Simulation summary

We ran rev-vdW-DF2 on a single S-for-Ta substitution 3.7 Å deep in the N-terminated ε-TaN(101̄1) slab (remark: metastable, as a structure with a displaced host atom lies over 1 eV lower) and found that its S z-coordinate relative to the top atoms of the clean slab (positive towards vacuum) is -3.58 angstrom, its shift of S from its lattice site is 0.74 angstrom, its minimum S–N interatomic distance is 1.76 angstrom, its minimum S–Ta interatomic distance is 2.48 angstrom, its QTAIM charge of S is 0.50 e and its greatest distance moved by a host atom is 0.17 angstrom.